{"formula": "α-quartz silicon dioxide", "sg": "P3₂21", "case": "As dopant on an O site (AsO), charge +1, atom: Si with 3 O at 1.60 to 1.62 Å and 1 As at 2.34 Å, 2.3 Å from the defect", "xc": "HSE06 ΔSCF on r²SCAN geometries", "remark": "such values missed their lab check; the ground state's spin is unsure; the frozen core may make Si's shifts 10 to 20% too large", "core-level Si 2p binding-energy shift (relative to the perfect crystal) [eV]": 0.45}
{"formula": "a-InGaZnO₄ at a low density of 5.53 g/cm³", "case": "O atom (bonded to 2 In and 2 Zn; 2.44 Å from the defect) at an O vacancy (charge +2; the missing O was bonded to 2 In, 1 Ga and 1 Zn; nearest metals Zn at 2.2 Å, In at 2.5 Å, In at 2.6 Å, Ga at 3.0 Å and Ga at 3.3 Å)", "xc": "r²SCAN", "remark": "such values missed their lab check; a learned potential made the glass; includes a lasting rearrangement of the glass", "quadrupole coupling C_Q of ¹⁷O [MHz]": 2.70, "field-gradient asymmetry η": 0.62}
{"formula": "hydroxylated (1̄11) face of monoclinic-phase HfO₂ bearing 2.3 terminal and 2.3 bridging OH groups per square nanometer", "case": "C atom (bonded to 3 H and N; one of 6 alike) of intact adsorbed HfCp(NMe2)3, adsorbate coverage of 0.76 per nm²", "xc": "HSE06 ΔSCF on r²SCAN+rVV10 geometries", "remark": "its lab check passed, but had no case like this", "core-level C 1s binding energy (from the vacuum level of the adsorbate-free surface, calibrated to one measured line) [eV]": 290.57}